Within r2SCAN meta-GGA, AuHf4N2S (space group P-6m2, hexagonal) is found to have a volume of 15.1 Å³/atom.